Computed values

Q: What does DFT (PBEsol) give for Ru (ruthenium metal) (No. 225) ((100) biaxial tension, equal in-plane strains, zero out-of-plane normal stress) (remark: not checked against measurements; in r2SCAN an instability sets in before the peak)?
A: The ideal biaxial strength (first maximum of the true stress) is 36.1 GPa and the biaxial engineering strain at peak stress is 11.3 %.